{"compound": "monoclinic Nb₇Ta₂", "space_group": "C2/m, No. 12", "method": "r2SCAN", "lowest ω_opt(Γ) (< 0 if imaginary) [cm-1]": 72.51}
{"compound": "tetragonal AgKC₂", "space_group": "P4/mmm, No. 123", "system": "(110) biaxial strain, ε = -1.5%", "method": "PET-OMat-S (machine-learned potential)", "lowest ω_opt(Γ) (< 0 if imaginary) [cm-1]": 64.13}
{"compound": "orthorhombic Rh₆AlHf₂Sc₃", "space_group": "Immm, No. 71", "method": "optB88-vdW", "D(E) averaged from about 0.4 eV below to about 0.4 eV above E_F [states/eV per atom]": 0.594}
{"compound": "tetragonal Na₂Cs₂SeIBr", "space_group": "I4mm, No. 107", "method": "r2SCAN", "enthalpy of formation [eV per atom]": -1.58}